[r2SCAN on r2SCAN+rVV10 geometries] bare, unpassivated (1̄11) surface of the monoclinic polymorph of HfO₂, C atom (bonded to 3 H and Si; one of 3 alike) of intact adsorbed SiHMe3, surface coverage 0.76 nm⁻²: Bader charge of C (ground state) = -0.76 e, Bader charge of C (with the core hole, counting its charge) = -1.42 e, adsorbate's gain of Bader electrons with the core hole (which overstates the charge transfer) = 0.09, range of the initial-state C 1s shifts over the like atoms (highest less lowest) = 0.31 eV